1. Mo3TaSe5S3, sheet: GGA-PBEsol mean nearest-neighbor separation 2.452 Å, separation of the outermost nuclei along the surface normal 3.430 Å, a 6.528 Å, lattice parameter b 6.530 Å, average distance d_avg from Mo to the 6 nearest atoms 2.478 Å, average distance d_avg from Ta to the 6 nearest atoms 2.513 Å